DFT results

When B₂H₆ on a GaN(0001) slab with OH on three out of four top Ga atoms and H₂O on the others (coverage 0.95 per nm², reacted: split into B2OH6 (with OH from the surface, unbound) and H (on Ga), 1 B-H bond opened) is calculated with ωB97M-V//r²SCAN+rVV10 (remark: not checked against measurements; the slab has an unscreened polarization field; the surface is metastable, as it has a lower form; other products may be lower), the adsorption energy with surface reaction, referenced to the gas-phase molecule (exothermic negative) is -0.79 eV.

When O₃ on the As-dimer-terminated GaAs(100)-(2×2) surface with one H on each dimer (coverage 0.78 per nm², reacted: split into O2 (on As and Ga) and O (on As and Ga), 1 O-O bond opened) is calculated with rev-vdW-DF2//r²SCAN+rVV10 (remark: not checked against measurements; other products may be lower), the adsorption energy with surface reaction, referenced to the gas-phase molecule (exothermic negative) is -4.17 eV.